gas-phase reaction Al(N(CH3)2)2Cp → Al(N(CH3)2)(CH3N)Cp + CH3
functional: a collision-limit estimate on ωB97M(2)//PBE0-D3(BJ) with Lindemann falloff
remark: not checked against measurements
decadic logarithm of the maximum rate coefficient in s⁻¹ at 300 °C in 100 Pa of N2: -12.6

gas-phase reaction Al(N(CH3)2)2Cp → Al(N(CH3)2)Cp + N(CH3)2
functional: a collision-limit estimate on r²SCAN-D4//PBE0-D3(BJ) with Lindemann falloff
remark: not checked against measurements
decadic logarithm of the maximum rate coefficient in s⁻¹ at 300 °C in 100 Pa of N2: -9.2

the gas-phase reaction AlHF2 → AlHF + F
functional: a collision-limit estimate on PBE0-D3(BJ) with Lindemann falloff
remark: not checked against measurements
decadic logarithm of the maximum rate coefficient in s⁻¹ at 300 °C in 100 Pa of N2: -43.8

the gas-phase reaction Ti(CH3)2Cp2 → Ti(CH3)Cp2 + CH3
functional: a collision-limit estimate on r²SCAN-D4//PBE0-D3(BJ) with Lindemann falloff
remark: not checked against measurements
decadic logarithm of the maximum rate coefficient in s⁻¹ at 300 °C in 100 Pa of N2: 3.7